DFT results

Crystal; Space group; Functional; Remark; Highest phonon wavenumber at q = 0 (without LO–TO splitting) [cm^-1]
CdHgS4Zn2; Cm, no. 8; HSE06 hybrid DFT; without LO-TO splitting; 315